Simulation summary

According to optB88-vdW, RuPt (P4/mmm) has an electronic density of states near the Fermi level (within about 0.4 eV) of 1.424 states/eV per atom, a polarization-averaged intraband plasma energy of 8.536 eV, a Drude plasma frequency for light polarized in the basal plane of 8.282 eV, a free-carrier plasma energy in the c direction of 9.022 eV, an orientationally averaged ρλ figure of merit of 3.845 10⁻¹⁶ Ω m² and an in-plane ρ_0 × λ (⊥ c) of 4.094 10⁻¹⁶ Ω m².